compound; space group; case; method; remark; result
Hf₅CuPb₃; #193; crystal structure from r2SCAN; LAK; -; "ballistic conductance per unit area across the (0001) plane 0.609 ×10¹⁵ S/m²; ballistic conductance per unit area across the (101̄0) plane 0.251 ×10¹⁵ S/m²; ballistic conductance per unit area across the (112̄0) plane 0.252 ×10¹⁵ S/m²; ballistic conductance per unit area across the (101̄1) plane 0.506 ×10¹⁵ S/m²"
Hf₃As₂; #62; structure optimized with r2SCAN, axes chosen so that a > c > b; r2SCAN + SOC; -; ballistic conductance per unit area across the (111) plane 0.207 ×10¹⁵ S/m²
D019 ZrNi₃; #194; crystal structure from r2SCAN; DFT-PBEsol; -; "ballistic conductance per unit area across the (0001) plane 0.376 ×10¹⁵ S/m²; ballistic conductance per unit area across the (101̄0) plane 0.192 ×10¹⁵ S/m²; ballistic conductance per unit area across the (112̄0) plane 0.193 ×10¹⁵ S/m²; ballistic conductance per unit area across the (101̄1) plane 0.298 ×10¹⁵ S/m²"
fcc Ag; -; -; DFT-PBEsol; not checked against measurements; "ballistic conductance per unit area across the (001) plane 0.868 ×10¹⁵ S/m²; ballistic conductance per unit area across the (110) plane 0.923 ×10¹⁵ S/m²; ballistic conductance per unit area across the (111) plane 0.879 ×10¹⁵ S/m²; mean ballistic G/A, averaged over all planes 0.897 ×10¹⁵ S/m²"
cubic Laves phase MgCu₂; -; crystal structure from r2SCAN; LAK; -; "ballistic conductance per unit area across the (001) plane 0.940 ×10¹⁵ S/m²; ballistic conductance per unit area across the (110) plane 0.984 ×10¹⁵ S/m²; ballistic conductance per unit area across the (111) plane 0.925 ×10¹⁵ S/m²"
Sc₂MgGa₂; #127; crystal structure from r2SCAN; LAK; -; "ballistic conductance per unit area across the (001) plane 0.550 ×10¹⁵ S/m²; ballistic conductance per unit area across the (100) plane 0.379 ×10¹⁵ S/m²; ballistic conductance per unit area across the (110) plane 0.371 ×10¹⁵ S/m²; ballistic conductance per unit area across the (101) plane 0.540 ×10¹⁵ S/m²; ballistic conductance per unit area across the (111) plane 0.521 ×10¹⁵ S/m²"
LiSr₂Ge₃; #58; r²SCAN meta-GGA geometry, axes labelled b, a, c from longest to shortest; DFT-HSE06; -; ballistic conductance per unit area across the (111) plane 0.236 ×10¹⁵ S/m²
InTaSe2; P-6m2; r2SCAN structure; DFT-HSE06; the lattice has imaginary phonons at 295 K in one or more functionals; "ballistic conductance per unit area across the (0001) plane 0.221 ×10¹⁵ S/m²; ballistic conductance per unit area across the (101̄0) plane 0.360 ×10¹⁵ S/m²; ballistic conductance per unit area across the (112̄0) plane 0.359 ×10¹⁵ S/m²; ballistic conductance per unit area across the (101̄1) plane 0.363 ×10¹⁵ S/m²"
Nb2Be17; R-3m; r2SCAN structure; r2SCAN + SOC; -; "ballistic conductance per unit area across the (0001) plane 0.515 ×10¹⁵ S/m²; ballistic conductance per unit area across the (101̄0) plane 0.482 ×10¹⁵ S/m²; ballistic conductance per unit area across the (112̄0) plane 0.479 ×10¹⁵ S/m²; ballistic conductance per unit area across the (101̄1) plane 0.498 ×10¹⁵ S/m²"
ScRu₃C; #221; crystal structure from r2SCAN; DFT-HSE06; -; "ballistic conductance per unit area across the (001) plane 0.526 ×10¹⁵ S/m²; ballistic conductance per unit area across the (110) plane 0.474 ×10¹⁵ S/m²; ballistic conductance per unit area across the (111) plane 0.478 ×10¹⁵ S/m²"
ZrPtGa; #190; crystal structure from r2SCAN; r2SCAN + SOC; -; "ballistic conductance per unit area across the (0001) plane 0.223 ×10¹⁵ S/m²; ballistic conductance per unit area across the (101̄0) plane 0.0863 ×10¹⁵ S/m²; ballistic conductance per unit area across the (112̄0) plane 0.0875 ×10¹⁵ S/m²; ballistic conductance per unit area across the (101̄1) plane 0.159 ×10¹⁵ S/m²"
ε-Ti2N; P42/mnm; r2SCAN structure; DFT-r2SCAN; -; "ballistic conductance per unit area across the (001) plane 0.818 ×10¹⁵ S/m²; ballistic conductance per unit area across the (100) plane 0.427 ×10¹⁵ S/m²; ballistic conductance per unit area across the (110) plane 0.423 ×10¹⁵ S/m²; ballistic conductance per unit area across the (101) plane 0.739 ×10¹⁵ S/m²; ballistic conductance per unit area across the (111) plane 0.691 ×10¹⁵ S/m²"
PdAsS; #198; crystal structure from r2SCAN; r2SCAN + SOC; -; "ballistic conductance per unit area across the (001) plane 0.326 ×10¹⁵ S/m²; ballistic conductance per unit area across the (110) plane 0.342 ×10¹⁵ S/m²; ballistic conductance per unit area across the (111) plane 0.359 ×10¹⁵ S/m²"
Ba₃Pt₄Al₄; #63; after r2SCAN structural relaxation, unit cell with b < a < c; LAK; -; ballistic conductance per unit area across the (111) plane 0.261 ×10¹⁵ S/m²
rocksalt SnP; -; -; r2SCAN + SOC; not checked against measurements; "ballistic conductance per unit area across the (001) plane 0.727 ×10¹⁵ S/m²; ballistic conductance per unit area across the (110) plane 0.831 ×10¹⁵ S/m²; ballistic conductance per unit area across the (111) plane 0.875 ×10¹⁵ S/m²; mean ballistic G/A, averaged over all planes 0.817 ×10¹⁵ S/m²"
HgTaS2; R-3m; r2SCAN structure; DFT-r2SCAN; "without dispersion, so weakly bound layers or chains may lie too far apart; the lattice has imaginary phonons at 295 K in one or more functionals"; "ballistic conductance per unit area across the (0001) plane 0.145 ×10¹⁵ S/m²; ballistic conductance per unit area across the (101̄0) plane 0.467 ×10¹⁵ S/m²; ballistic conductance per unit area across the (112̄0) plane 0.461 ×10¹⁵ S/m²; ballistic conductance per unit area across the (101̄1) plane 0.464 ×10¹⁵ S/m²"
CsCl-type LiAg; #221; -; DFT-HSE06; not checked against measurements; "ballistic conductance per unit area across the (001) plane 0.781 ×10¹⁵ S/m²; ballistic conductance per unit area across the (110) plane 0.755 ×10¹⁵ S/m²; ballistic conductance per unit area across the (111) plane 0.814 ×10¹⁵ S/m²; mean ballistic G/A, averaged over all planes 0.782 ×10¹⁵ S/m²"
Ir₅Sn₇; #107; crystal structure from r2SCAN; r2SCAN + SOC; -; "ballistic conductance per unit area across the (001) plane 0.209 ×10¹⁵ S/m²; ballistic conductance per unit area across the (100) plane 0.271 ×10¹⁵ S/m²; ballistic conductance per unit area across the (110) plane 0.278 ×10¹⁵ S/m²; ballistic conductance per unit area across the (101) plane 0.242 ×10¹⁵ S/m²; ballistic conductance per unit area across the (111) plane 0.255 ×10¹⁵ S/m²"
Ru₂Si; #62; after r2SCAN structural relaxation, unit cell with b < a < c; DFT-HSE06; -; "ballistic conductance per unit area across the (001) plane 0.522 ×10¹⁵ S/m²; ballistic conductance per unit area across the (100) plane 0.439 ×10¹⁵ S/m²; ballistic conductance per unit area across the (010) plane 0.761 ×10¹⁵ S/m²; ballistic conductance per unit area across the (110) plane 0.652 ×10¹⁵ S/m²; ballistic conductance per unit area across the (101) plane 0.500 ×10¹⁵ S/m²; ballistic conductance per unit area across the (011) plane 0.710 ×10¹⁵ S/m²"
LuOs₂Si₂; #139; -; DFT-HSE06; not checked against measurements; "ballistic conductance per unit area across the (001) plane 0.668 ×10¹⁵ S/m²; ballistic conductance per unit area across the (100) plane 0.541 ×10¹⁵ S/m²; ballistic conductance per unit area across the (110) plane 0.502 ×10¹⁵ S/m²; ballistic conductance per unit area across the (101) plane 0.570 ×10¹⁵ S/m²; ballistic conductance per unit area across the (111) plane 0.514 ×10¹⁵ S/m²; mean ballistic G/A, averaged over all planes 0.583 ×10¹⁵ S/m²"
La₃Ru₈B₆; #69; crystal structure from r²SCAN, cell edges a, b, c in order of increasing length; DFT-HSE06; -; ballistic conductance per unit area across the (111) plane 0.453 ×10¹⁵ S/m²
Mg₅Tl₂; #72; r²SCAN meta-GGA geometry, axes labelled b, a, c from longest to shortest; DFT-PBEsol; -; ballistic conductance per unit area across the (111) plane 0.489 ×10¹⁵ S/m²
La₂Ni₃; #64; DFT-r2SCAN optimised structure, a_0 < c_0 < b_0; DFT-r2SCAN; -; "ballistic conductance per unit area across the (001) plane 0.468 ×10¹⁵ S/m²; ballistic conductance per unit area across the (100) plane 0.464 ×10¹⁵ S/m²; ballistic conductance per unit area across the (010) plane 0.432 ×10¹⁵ S/m²; ballistic conductance per unit area across the (110) plane 0.469 ×10¹⁵ S/m²; ballistic conductance per unit area across the (101) plane 0.462 ×10¹⁵ S/m²; ballistic conductance per unit area across the (011) plane 0.453 ×10¹⁵ S/m²"
Zr3AlN; Cmcm; r2SCAN structure, axes a < c < b; DFT-r2SCAN; -; ballistic conductance per unit area across the (111) plane 0.655 ×10¹⁵ S/m²